Calculations on a neutral C vacancy (6-fold site) in Ga4C3 in R-3m (28-atom cell, C-rich) with AM05 (remark: doubtful: it includes the strain energy of another functional's geometry) yield an E_form of 0.18 eV. With PET-OMat-S (machine-learned potential), we obtain for a neutral Ag vacancy (site 3 of 4) in AlAg in #156 (in the silver-rich limit, using a cell of 32 atoms) an E_form of 0.60 eV. With MACE-MPA-0 (machine-learned potential), we obtain for a neutral W-on-Se antisite in MoWSe₂S₂ in #187 (24-atom cell, μ_i = μ_i(pure element)) (remark: doubtful: it includes the strain energy of another functional's geometry) an E_form of 4.63 eV. Calculations on a neutral Nb vacancy in ferroelectric LiNbO3 in R3c (40-atom cell, from the pure elements) with DFT (PBEsol) yield an E_form of 17.53 eV.